Compound, Symmetry, Functional, Remark, Mixing energy relative to In4BP5 and Al4BP5 in the Cm structure [meV/atom]
monoclinic Al3InBP5, Cm, vdW-DF-C09, doubtful: the cell and its end members may not have kept one structure, 3.557